Computed values

When monoclinic PbSn2O6 in P21/c, monoclinic is calculated with r2SCAN meta-GGA, the bulk modulus K is 174 GPa.
When monoclinic KSc2InS4 in P2/m, monoclinic is calculated with r2SCAN meta-GGA, the bulk modulus K is 53 GPa.
We ran r2SCAN meta-GGA on Ti6Ni16Si7 in Fm-3m and found that its bulk modulus K is 216 GPa.
We ran r2SCAN meta-GGA on rhombohedral Fe5AlS8 in R-3m, rhombohedral and found that its bulk modulus K is 84 GPa.
We ran r2SCAN meta-GGA on Ni2Co3O9 in P-1 and found that its bulk modulus K is 223 GPa.
We ran r2SCAN meta-GGA on Sr3Al2Ge2 in Immm and found that its bulk modulus K is 44 GPa.
When rhombohedral In3GaTeSe3 in R3m, rhombohedral is calculated with r2SCAN meta-GGA, the bulk modulus K is 19 GPa.
When Mg2SiO4 in P-3m1 is calculated with r2SCAN meta-GGA, the bulk modulus K is 125 GPa. Experiment gives Mg2SiO4 (orthorhombic, Pnma) a bulk modulus of 128 GPa (polycrystal, 293 K).
When KSr3Ti2Ta2O12 in R-3m is calculated with r2SCAN meta-GGA, the bulk modulus K is 186 GPa.
When rhombohedral AgScSe2 in R3m, rhombohedral is calculated with r2SCAN meta-GGA, the bulk modulus K is 63 GPa.
When monoclinic Cs2Ga2TaO5(AsO4) in P21/m, monoclinic is calculated with r2SCAN meta-GGA, the bulk modulus K is 64 GPa.
When NbB12 in Fm-3m is calculated with r2SCAN meta-GGA, the bulk modulus K is 243 GPa.
We ran r2SCAN meta-GGA on orthorhombic LuHf3C4 in Cmmm, orthorhombic and found that its bulk modulus K is 216 GPa.
When monoclinic Tl2CuAsO4 in P21/c, monoclinic is calculated with r2SCAN+U, the bulk modulus K is 25 GPa.
We ran r2SCAN meta-GGA on trigonal Y6C2O2N in P-3m1, trigonal and found that its bulk modulus K is 107 GPa.
When rhombohedral Ca4Ta3NbN8 in R-3m, rhombohedral is calculated with r2SCAN meta-GGA, the bulk modulus K is 211 GPa.